DFT results

## Y$_2$Cu$_2$Al$_3$ in #12
r²SCAN results
reflectance (450 nm): 52 %
reflectance (550 nm): 55 %
reflectance (633 nm): 56 %
reflectance (650 nm): 56 %

## NiGa2S4 in P-3m1
r2SCAN+rVV10 results
energy of formation: -0.75 eV per atom